Computed values

In2SnO [#194]; DFT-HSE06; computed bandgap 0.00 eV
Ta4SnC2Se [#187]; DFT (LDA); computed bandgap 0.00 eV
CO2 (carbon dioxide) [#64], P = 4 GPa; SCAN0; computed bandgap 9.65 eV
A15 V3Pd; SCAN; computed bandgap 0.00 eV [experiment: band gap 0 eV (A15, a metal, no gap)]
TiTaCu5Pt [#25], (001) biaxial strain, ε = -1.2%; DFT-r2SCAN; computed bandgap 0.00 eV
YScAu2Si2 [#156], P = 8 GPa; DFT (LDA); computed bandgap 0.00 eV
CrFePt6 [#123], (110) biaxial strain, ε = -1.6%; DFT-r2SCAN; computed bandgap 0.00 eV
TlSnBi [#107]; DFT-PBEsol; computed bandgap 0.00 eV
Pd6NiSn [#123], keeping the Pd6NiGa lattice; DFT-r2SCAN; computed bandgap 0.00 eV
Nb2SnReSe8 [#8], uniaxial [010] strain of +2.25%; rev-vdW-DF2; computed bandgap 0.00 eV
Co2PtNiN [#123], P = 10 GPa; DFT-PBEsol; computed bandgap 0.00 eV
C10H12N2 [#9], P = 1 GPa; evGW@r²SCAN; computed bandgap 5.44 eV